Calculated properties

## C dangling bond with three Si back bonds near the interface of SiO2 on 4H-SiC{0001} polar faces, 0.8 Å into the 4H-SiC from interface 2, the C face, (000-1), of 4H-SiC against SiO2, total charge 0, reaction: C-H → bare C + H in a nearby bond
RPBE results
remark: one path at one site in one model; the same calculation in HSE06 missed its lab check
forward energy barrier: 3.53 eV
activation energy of the reverse reaction: 0.11 eV
EFS − EIS: 3.42 eV

## a Si dangling bond (backed by three O) near the interface of SiO2 on Si(001) (model 3), 3.6 Å into the amorphous SiO2 from interface 2, total charge 0, reaction: Si-H + NH3 → Si-NH2 + H2
HISS results
remark: one path at one site in one model; an end point may not be fully relaxed; the reactants have a lower arrangement; not checked against measurements
forward energy barrier: 1.57 eV

## Si dangling bond (two O neighbors and one Si neighbor) near the interface between SiO2 and Si0.75Ge0.25(110) pseudomorphically strained to Si, 1.4 Å into the amorphous SiO2 from interface 1, total charge 0, reaction: Si-Cl + H2O → Si-OH + HCl
HISS results
remark: one path at one site in one model; a higher saddle may be missing; not checked against measurements
forward energy barrier: 1.15 eV
activation energy of the reverse reaction: 1.16 eV